crystal, symmetry, theory, remark, result
cadmium polonide (CdPo), "F-43m, no. 216", Boltzmann equation in r2SCAN, without scattering by electrons, "ratio of κ_L in the most conductive direction to that in the least conductive at 300 K (Boltzmann transport, r²SCAN) 1.00; 300 K lattice thermal conductivity (LTC) in the lowest-κ direction from r2SCAN Boltzmann transport calculations 3.71 W m-1 K-1; average κ_L (r2SCAN, 300 K) 4 W m-1 K-1"
BeCdSn2As4, I-4, Boltzmann equation in r2SCAN, -, "ratio of κ_L in the most conductive direction to that in the least conductive at 300 K (Boltzmann transport, r²SCAN) 1.17; 300 K lattice thermal conductivity (LTC) in the lowest-κ direction from r2SCAN Boltzmann transport calculations 11.17 W m-1 K-1; mean relative phonon linewidth at 300 K (r2SCAN) 0.5 %; average lattice thermal conductivity at 300 K from the Boltzmann transport equation with r2SCAN 12.41 W m-1 K-1"
TlMn2Se4, P2/m, Boltzmann equation in r2SCAN, "without scattering by electrons or spins; metallic, and in good metals electrons carry most of the heat; the lattice part leaves out scattering by electrons, so may be too high", "ratio of κ_L in the most conductive direction to that in the least conductive at 300 K (Boltzmann transport, r²SCAN) 5.21; 300 K lattice thermal conductivity (LTC) in the lowest-κ direction from r2SCAN Boltzmann transport calculations 0.26 W m-1 K-1; average κ_L (r2SCAN, 300 K) 0.891 W m-1 K-1"
CdMg4Te5, "P3m1, no. 156", Boltzmann equation in r2SCAN+rVV10, -, "ratio of κ_L in the most conductive direction to that in the least conductive at 300 K (Boltzmann transport, r²SCAN) 1.68; 300 K lattice thermal conductivity (LTC) in the lowest-κ direction from r2SCAN Boltzmann transport calculations 3.95 W m-1 K-1; r2SCAN BTE mode-averaged phonon linewidth normalized by frequency at 300 K 1.20 %; average lattice thermal conductivity at 300 K from the Boltzmann transport equation with r2SCAN 5.74 W m-1 K-1"